Calculated properties

the gas-phase dissociative electron attachment e⁻ + AlMe2(hfac) → AlMe(hfac) + CH3⁻, hfac: hexafluoroacetylacetonato by r2SCAN-D4//ωB97X-D3(BJ) (remark: not checked against measurements) -> thermochemical threshold energy at 0 K 2.52 eV
zinc blende ZnO doped with 25% Be on the cation sites, fully relaxed, single Zn36Be12O48 SQS by DFT (PBEsol) (remark: not checked against measurements) -> lattice constant a 4.352 Å
the reaction HF* → F* + H* on Mo(110) precovered with 11.6 C per nm², 1.12 nm² cell by harmonic transition-state theory on optB88-vdW//rev-vdW-DF2 (remark: the same calculation in rev-vdW-DF2 missed its lab check on clean surfaces' barriers; the surface itself rearranges; the layer rearranges into a lower form than its reference; the layer has a lower arrangement that the search missed; counts from the reactant's rearranged layer; the search may have missed a lower arrangement of the layer; may include a further rebuilding of the surface) -> log10 of the backward rate constant in s⁻¹ (300 °C, per site at unit coverages) -5.8
In-Ga-Zn oxide (amorphous, 3:1:1 metal atomic ratio), O atom (neighbours In at 2.09 Å (which has 5 O), In at 2.12 Å (5 O), In at 2.12 Å (5 O); 2.35 Å from the defect) at an O vacancy (charge 0; the missing O was bonded to 3 In and 1 Ga; nearest metals In at 1.7 Å, Ga at 1.7 Å, In at 2.6 Å, In at 2.8 Å and In at 3.5 Å) by r2SCAN meta-GGA (remark: such values missed their lab check; a learned potential made the glass) -> quadrupole coupling C_Q of ¹⁷O 4.73 MHz, field-gradient asymmetry η 0.55
O⁻ + Se(OH)2⁺ ion-pair channel of gas-phase SeO(OH)2 under electron impact by B2GP-PLYP-D3(BJ)//ωB97X-D3(BJ) (remark: not checked against measurements) -> thermochemical threshold energy at 0 K 11.42 eV
excess Li atom in BPSG with B:P:Si = 3:2:14, E_F = E_CBM − E_g/2 by PBEsol on r2SCAN geometries (remark: not checked against measurements; the glass is a bond-switching model) -> most stable charge state 1 e
tin interstitial in amorphous W2C, inserted into the largest voids, then relaxed, average over sites by RPBE on r2SCAN geometries (remark: not checked against measurements; a learned potential made the glass) -> solution energy (against bulk Sn) 2.39 eV
low-density a-InGaZnO4 model with ρ = 5.24 g·cm⁻³, O atom (bonded to 2 Ga and 1 Zn; 3.16 Å from the defect) at interstitial H (charge -1; as H on metal; nearest metals Zn at 1.7 Å, Zn at 1.8 Å, In at 3.1 Å, In at 3.4 Å and Zn at 3.7 Å) by r2SCAN meta-GGA (remark: not checked against measurements; a learned potential made the glass; the structure isn't a minimum in HSE06; usually not the lowest form at this charge; includes a lasting rearrangement of the glass; without the cell's charged background, about 0.2 eV higher per unit of positive charge; with the core hole its sign may differ) -> initial-state O 1s binding-energy shift (relative to its element's mean in the defect-free film) -0.07 eV, initial-state O 1s binding-energy shift (relative to the same atom without the defect) -0.24 eV